According to r2SCAN meta-GGA, HfMoWC2 (R3m) (on the lattice of HfTiWC2) has a mean nearest-neighbour distance of 2.150 Å and a mean bond length between the Mo site and its 6 nearest neighbours of 2.218 Å. At the r2SCAN meta-GGA level, alpha-B (R-3m) (+2.25% uniaxial strain along [11-20], other dimensions held) shows a mean nearest-neighbour distance of 1.725 Å, a minimum first-shell coordination distance d_min of B of 1.669 Å and a longest center-to-vertex distance in the B coordination polyhedron of 2.104 Å. According to r2SCAN meta-GGA, ScAuZn2 (I4/mmm, #139) (at the lattice parameters of ScIrZn2) has a mean nearest-neighbour distance of 2.776 Å and a mean bond length between the Au site and its 12 nearest neighbours of 2.776 Å. According to rVV10, PtPbS2Se (C2/m, #12) (at the lattice parameters of PtGeS2Se) has a mean nearest-neighbour distance of 2.454 Å and a mean bond length between the Pb site and its 4 nearest neighbours of 2.626 Å. According to r2SCAN meta-GGA, TaNi6Sn (P4/mmm, #123) (biaxially strained by +2% in the (110) plane, cell otherwise fixed) has a mean nearest-neighbour distance of 2.576 Å, a minimum first-shell coordination distance d_min of Sn of 2.592 Å and a longest center-to-vertex distance in the Sn coordination polyhedron of 2.685 Å. According to r2SCAN meta-GGA, CdZnGeO4 (Imma) (on the lattice of CdZnSnO4) has a mean nearest-neighbour distance of 2.006 Å and a mean bond length between the Ge site and its 6 nearest neighbours of 2.006 Å. According to HSE06 hybrid DFT, Li2CdSnBr6 (R3, #146) (biaxially strained by +1.5% in the (10-10) plane, cell otherwise fixed) has a mean nearest-neighbour distance of 2.753 Å, a minimum first-shell coordination distance d_min of Cd of 2.775 Å and a longest center-to-vertex distance in the Cd coordination polyhedron of 2.861 Å. According to HSE06 hybrid DFT, NaAgAl2S4 (I-4, #82) (biaxially strained by +2% in the (001) plane, cell otherwise fixed) has a mean nearest-neighbour distance of 2.386 Å, a minimum first-shell coordination distance d_min of Na of 2.768 Å and a longest center-to-vertex distance in the Na coordination polyhedron of 2.768 Å. According to HSE06 hybrid DFT, Cd2Si2PSbAs2 (C2) (+2% uniaxial strain along [010], other dimensions held) has a mean nearest-neighbour distance of 2.419 Å, a minimum first-shell coordination distance d_min of Cd of 2.585 Å and a longest center-to-vertex distance in the Cd coordination polyhedron of 2.819 Å. According to DFT (PBEsol), SrCu2O3 (Pmmn, #59) (-1.5% strain along [001], no Poisson relaxation) has a mean nearest-neighbour distance of 2.002 Å, a minimum first-shell coordination distance d_min of Sr of 2.596 Å and a longest center-to-vertex distance in the Sr coordination polyhedron of 2.605 Å. According to r2SCAN meta-GGA, beta-Ag2CdI4 (I-42m, #121) (biaxially strained by +2.4% in the (100) plane, cell otherwise fixed) has a mean nearest-neighbour distance of 2.842 Å, a minimum first-shell coordination distance d_min of Ag of 2.867 Å and a longest center-to-vertex distance in the Ag coordination polyhedron of 2.870 Å. At the r2SCAN meta-GGA level, LiMgP (F-43m, #216) (at the lattice parameters of LiMgAs) shows a mean nearest-neighbour distance of 2.666 Å and a mean bond length between the P site and its 8 nearest neighbours of 2.666 Å. According to DFT (PBEsol), W2Pt3 (I4/mmm, #139) (at the lattice parameters of Cr2Pt3) has a mean nearest-neighbour distance of 2.631 Å and a mean bond length between the W site and its 12 nearest neighbours of 2.662 Å. At the r2SCAN meta-GGA level, Ca2SSe (P4/mmm, #123) (biaxially strained by +1.5% in the (001) plane, cell otherwise fixed) shows a mean nearest-neighbour distance of 2.914 Å, a minimum first-shell coordination distance d_min of Ca of 2.914 Å and a longest center-to-vertex distance in the Ca coordination polyhedron of 2.958 Å. At the r2SCAN+rVV10 level, tetradymite (Bi2Te2S) (R-3m) (+1.2% shear strain between [11-20] and [0001]) shows a mean nearest-neighbour distance of 3.013 Å, a minimum first-shell coordination distance d_min of Te of 3.030 Å and a longest center-to-vertex distance in the Te coordination polyhedron of 3.033 Å. At the HSE06+D3 level, BSeCl (Amm2, #38) (+2% strain along [010], no Poisson relaxation) shows a mean nearest-neighbour distance of 1.799 Å, a minimum first-shell coordination distance d_min of Se of 1.961 Å and a longest center-to-vertex distance in the Se coordination polyhedron of 1.961 Å. At the rVV10 level, Ge3S3Se2Te (P3m1, #156) (at the lattice parameters of Hf3S3Se2Te) shows a mean nearest-neighbour distance of 2.670 Å and a mean radius of the first coordination shell around the germanium site of 2.595 Å. At the r2SCAN meta-GGA level, LaNiAgGa (R3m) (on the lattice of LaNiCuGa) shows a mean nearest-neighbour distance of 2.630 Å and a mean bond length between the Ag site and its 10 nearest neighbours of 2.823 Å. At the r2SCAN+D3(BJ) level, Ge4S5Se3 (Pm, #6) (at the lattice parameters of Pt4S5Se3) shows a mean nearest-neighbour distance of 2.455 Å and a mean bond length between the Ge site and its 6 nearest neighbours of 2.491 Å. At the r2SCAN meta-GGA level, Li2PbGeS3Se (Cm, #8) (biaxially strained by +2% in the (010) plane, cell otherwise fixed) shows a mean nearest-neighbour distance of 2.382 Å, a minimum first-shell coordination distance d_min of Li of 2.452 Å and a longest center-to-vertex distance in the Li coordination polyhedron of 2.610 Å. At the r2SCAN meta-GGA level, α-WP2 (shear strain of +3.6% between the [100] and [010] directions) shows a mean nearest-neighbour distance of 2.375 Å, a minimum first-shell coordination distance d_min of P of 2.190 Å and a longest center-to-vertex distance in the P coordination polyhedron of 2.786 Å. According to DFT (PBEsol), Ga2B2As3Sb (R3m, #160) (at the lattice parameters of Ga2B2P3Sb) has a mean nearest-neighbour distance of 2.148 Å and a mean radius of the first coordination shell around the arsenic site of 2.203 Å. At the r2SCAN meta-GGA level, Ta4GaSiN2 (P-6m2, #187) (at the lattice parameters of V4GaSiN2) shows a mean nearest-neighbour distance of 2.187 Å and a mean bond length between the Ta site and its 3 nearest neighbours of 2.085 Å. According to r2SCAN+D3(BJ), LaH2I (R-3m, #166) (shear strain of +4.5% between the [11-20] and [1-100] directions) has a mean nearest-neighbour distance of 2.592 Å, a minimum first-shell coordination distance d_min of H of 2.353 Å and a longest center-to-vertex distance in the H coordination polyhedron of 2.829 Å.